Simulation summary

Formula & Space group & System & Theory & Remark & Result \\
\hline
diamond cubic Si & Fd-3m & Pt on Si's site next to Se on Si's site, net spin 1 μB at charge +1 and 2 μB at charge 0 & DD-r2SCAN & the spin is unsure; from an extrapolated curve; such barriers missed their lab check, and real ones can be far lower & classical capture barrier from the configuration-coordinate curves (electron capture at charge +1) 0.29 eV; classical capture barrier from the configuration-coordinate curves (hole capture at charge 0) 0.58 eV \\
hexagonal La2O3 & P-3m1 & Cr on La's site, net spin 3 μB at charge 0 and 4 μB at charge -1 & HISS & one vibration describes it poorly; the host also self-traps holes; from an extrapolated curve; such barriers missed their lab check, and real ones can be far lower & classical capture barrier from the configuration-coordinate curves (hole capture at charge -1) 1.48 eV \\
zinc-blende GaAs & F-43m & Sb on Ga's site, net spin 1 μB at charge +1 and 0 μB at charge 0 & r²SCAN & such barriers missed their lab check, and real ones can be far lower & classical capture barrier from the configuration-coordinate curves (electron capture at charge +1) 0.00 eV; Marcus capture barrier (electron capture at charge +1) 0.00 eV; classical capture barrier from the configuration-coordinate curves (hole capture at charge 0) 0.93 eV; Marcus capture barrier (hole capture at charge 0) 1.16 eV \\
hexagonal GaN & - & defect pair of a S dopant on a N site and the Ga vacancy (SN–VGa), net spin 1 μB at charge -1 and 0 μB at charge -2 & HSE06 & such barriers missed their lab check, and real ones can be far lower & classical capture barrier from the configuration-coordinate curves (electron capture at charge -1) 0.18 eV; Marcus capture barrier (electron capture at charge -1) 0.21 eV; Marcus capture barrier (hole capture at charge -2) 0.67 eV \\
low quartz (SiO2) & - & defect pair of a F dopant on an O site and H at an interstitial site (F_{O}–H_{i}), net spin 1 μB at charge +1 and 0 μB at charge 0 & r²SCAN & one charge is never the lowest (negative U); one vibration describes it poorly; such barriers missed their lab check, and real ones can be far lower & classical capture barrier from the configuration-coordinate curves (electron capture at charge +1) 1.81 eV \\
wurtzite ZnO & P63mc & As dopant on an O site (AsO), net spin 1 μB at charge +4 and 0 μB at charge +3 & HISS & it has rearranged away from the named sites; one charge is never the lowest (negative U); the same atoms are lower as another defect; an unsure charge correction; from an extrapolated curve; such barriers missed their lab check, and real ones can be far lower & classical capture barrier from the configuration-coordinate curves (electron capture at charge +4) 0.52 eV \\
4H-SiC & P63mc & defect pair of a Cl dopant on a C site and F at an interstitial site (Cl_{C}–F_{i}), on the hexagonal site of C, net spin 1 μB at charge +1 and 0 μB at charge 0 & r²SCAN & depends on the cell's size; from an extrapolated curve; such barriers missed their lab check, and real ones can be far lower & classical capture barrier from the configuration-coordinate curves (hole capture at charge 0) 1.49 eV \\
InGaZnO4 & P2/m & defect pair of a Li dopant on a Zn site and a Sn dopant on an In site (LiZn–SnIn), with its cations ordered, on the In site with 6 O neighbours at a mean 2.19 Å, net spin 1 μB at charge +1 and 0 μB at charge 0, in a metastable form at charge +1 & HSE06 & the pair isn't bound at some charges; the carrier changes its orbital on the way; such barriers missed their lab check, and real ones can be far lower & classical capture barrier from the configuration-coordinate curves (electron capture at charge +1) 0.48 eV \\